Task: estimate the CCSD(T)//ωB97X-D3(BJ) result for free-electron capture by gas-phase S2F2 with loss of neutral SF to form SF⁻ (parent molecule: disulfur difluoride) (remark: not checked against measurements).
Answer: thermodynamic threshold energy at 0 K 1.01 eV

Task: estimate the r²SCAN ΔSCF on r²SCAN+rVV10 geometries result for a surface Al atom (bonded to 6 Ru and 3 Al, and to Cl of the adsorbate; level with the adsorbate-free surface's top heavy atom) beside reacted HCl (split into Cl (on Al and Ru) and H (on Ru)) on clean (110)-oriented RuAl surface (adsorption density 1.00 nm⁻²) (remark: its lab check passed, but had no case like this; its calibration, in a metal, may not carry over; other products may be lower).
Answer: EB(Al 2p3/2) (EF = 0, calibrated to one experimental line) 72.29 eV

Q: What does RPBE//r²SCAN+rVV10 give for the reaction GeH4(g) → GeH3* + H* (dissociative adsorption) at the two atoms of one dimer (bare Si and bare Si) on clean Si(001)-(2×1) with one As substituted at the closest like top-layer site that is not bonded to the reaction site (surface supercell of 2.36 nm²) (remark: not checked against measurements)?
A: The adsorption energy prior to reaction, negative for binding is -0.01 eV and the ΔE_rxn from the separated reactants to the product is -1.85 eV.

Q: What does r²SCAN+rVV10 give for anatase TiO2 (001) (bulk I41/amd, free-standing slab, 6 cation layers) (2×2 slab, coverage of 6 H2O per 57 Å² on each face) (remark: not checked against measurements; some molecules are loosely bound and turn easily; sensitive to the arrangement of H)?
A: The average cation–OH bond length for OH coordinated to 2 cations on the higher-vacuum-level face is 2.05 Å, the mean q_Bader of OH bound to 2 cations (face with higher E_vac) is -0.63 e, the mean Bader charge of H2O bound to no cations (at the face with the higher vacuum level) is 0.01 e, the mean bond length of H2O with 1 nearest-neighbour cation at the face of higher vacuum energy is 2.13 Å and the average H2O Bader charge on the termination with the higher vacuum level (species bound to 1 cation) is 0.03 e.